Calculated properties

compound	symmetry	case	theory	remark	result
Li2NiSiO4	#31	neutral vacant O site (Va_O), O-rich conditions	r²SCAN+U	-	formation energy 5.76 eV
Cd4SiS6	#9	neutral vacant S site (Va_S)	r²SCAN	-	change in net magnetic moment per vacancy 0.00 μB
HfMoNi6 intermetallic	#187	(0001) slab	r²SCAN	on the MoNi3 side of (0001), with the saddle 0.32 eV below the gas	kinetic barrier to dissociative adsorption of H2 gas with the r2SCAN meta-GGA 0 eV
Zn8In7GeP8S8	#160	-	B3LYP	the magnetic order is undecided	magnetic moment 0.03 μB/atom
hafnium cadmium oxide (Hf3Cd3O)	#227	(111) slab	r²SCAN+rVV10	-	surface energy per unit area 1.39 J/m²
La11Au12SnBi16 intermetallic	#81	-	HSEsol	-	crystallographic density Dx 11.37 g/cm3; signed distance to the hull of all other phases (positive above) 27 meV per atom
Ca8Y7Bi8GaSe32	#8	-	r²SCAN	-	modulus of rigidity 25 GPa; Young's modulus E 62 GPa
sodium niobium selenide (NaNb6Se8)	#147	-	r²SCAN+rVV10	-	atomic volume 20.3 Å^3/atom
Sc2Pd intermetallic	#227	-	r²SCAN	-	atomic volume 20.1 Å^3/atom
Mg2CdWO6	P-1	-	HSE06	-	theoretical direct band gap 4.20 eV; theoretical electronic band gap Eg with SOC included 4.10 eV; crystallographic density Dx 6.14 g/cm3; signed distance to the hull of all other phases (positive above) 47 meV per atom
YTa3C4	Cmmm	(010) surface	r²SCAN	-	surface energy per unit area 1.51 J/m²
copper zinc gallium telluride (CuZn2GaTe4)	#121	-	an optimally tuned hybrid with spin-orbit coupling	-	theoretical band gap 1.66 eV
CuVO3	C2/c	Mo on V's site	the study of a defect in HSE06 (on r²SCAN's structures)	-	HSE06 trap depth of the deepest defect level, relative to the nearest band edge 0.68 eV; HSE06 dopant donor ionization energy EC − ED 0.68 eV
cobalt hafnium nitride (CoHf2N2)	#139	-	r²SCAN	-	crystallographic density Dx 12.64 g/cm3; signed distance to the hull of all other phases (positive above) -21 meV per atom; crystal binding energy relative to isolated atoms 6.96 eV/atom; total DOS at the Fermi energy 0.18 per eV per atom
BaCaSn intermetallic	#62	-	r²SCAN	-	crystallographic density Dx 4.30 g/cm3; signed distance to the hull of all other phases (positive above) -58 meV per atom; crystal binding energy relative to isolated atoms 3.29 eV/atom
La2Cu3Zn2 intermetallic	#63	-	r²SCAN	-	crystallographic density Dx 7.18 g/cm3; signed distance to the hull of all other phases (positive above) 33 meV per atom; crystal binding energy relative to isolated atoms 3.45 eV/atom; total DOS at the Fermi energy 0.64 per eV per atom